Formula	Case	Method	Remark	net charge on the attacked Si by Bader partitioning [e]	Bader charge q of the F from the incoming molecule [e]
organosilicate glass (SiCOH) with CH3/Si = 2/3 (Si₂₇C₁₈O₄₅H₅₄ model)	reaction Si-CH3 + HF → Si-F + CH4 of one molecule with one Si-CH3 bond, in the product state for a single 1.83 Å bond selected for its low transition-state energy, attacked Si coordinated by 3 O and 1 C, leaving C by 3 H and 1 Si at 109°, 110° and 113° to that bond	r2SCAN+rVV10	the glass is a bond-switching model	3.28	-0.85